Simulation summary

1. scheelite-type NaIO4 (space group I41/a): DFT-r2SCAN electron density of states mass 0.57 m_e, effective density of conduction states at 300 K 1.1e+19 per cm³, distance to the next conduction band 1.72 eV, hole mass 8.8 m_e, hole density of states mass 22 m_e, effective density of valence states at 300 K 2.6e+21 per cm³
2. C$_{12}$H$_{14}$MnN$_{4}$O$_{14}$ (space group #2): r2SCAN+U+rVV10 electron density of states mass 2.5 m_e, effective density of conduction states at 300 K 1e+20 per cm³, distance to the next conduction band of its spin 0.23 eV, distance to the conduction bottom of the other spin 0.04 eV, hole mass 28 m_e, hole density of states mass 11 m_e
3. Rb2YCu3F12 (space group C2): DFT-r2SCAN electron density of states mass 9.4 m_e, effective density of conduction states at 300 K 7.2e+20 per cm³, distance to the next conduction band of its spin 0.31 eV, hole mass 8.4 m_e, hole density of states mass 8.8 m_e, effective density of valence states at 300 K 6.6e+20 per cm³
4. InMn$_{2}$O$_{5}$ (space group #55): r2SCAN+U electron density of states mass 4.8 m_e, effective density of conduction states at 300 K 2.6e+20 per cm³, distance to the next conduction band of its spin 0.20 eV, hole mass 2.7 m_e, hole density of states mass 3.6 m_e, effective density of valence states at 300 K 1.7e+20 per cm³